DFT results

Compound  Space group  System  Functional  Remark  Defect concentration giving ΔκL/κL,0 = −10% at 300 K [cm⁻³]  Defect concentration giving ΔκL/κL,0 = −50% at 300 K [cm⁻³]
alpha-Ga2O3  R-3c  C on Ga's site, charge +1, C relaxed off the site, no free-carrier scattering, averaged over directions  PBEsol (partly with r²SCAN force constants) + T-matrix and Boltzmann transport  the same calculation in r2SCAN missed its lab check on dopants that give free carriers; the defect's scattering is probably a little low  4.2e+19  6.3e+20
4H-silicon carbide  -  Pt_C, 4H structure, quasi-cubic C site, q = 0, isotropic average  r²SCAN + T-matrix and Boltzmann transport  this method missed its lab check  1.2e+18  2.4e+19
diamond (carbon)  -  La_C, charge state +1, free-carrier scattering neglected  HSE06 (partly with r²SCAN force constants) + T-matrix and Boltzmann transport  the same calculation in r2SCAN missed its lab check on dopants that give free carriers; from a small supercell, whose images affect the defect strongly  7.7e+17  1.2e+19
zinc(II) oxide  -  P_O, zero charge, 1 unpaired e⁻, directional avg.  PBEsol (partly with r²SCAN force constants) + T-matrix and Boltzmann transport  the same calculation in r2SCAN missed its lab check; leaves out scattering by the defect's spin or reorientation; the change in the bonds probably reaches beyond the atoms calculated; sensitive to a small gap between the defect's levels  1.1e+19  1.8e+20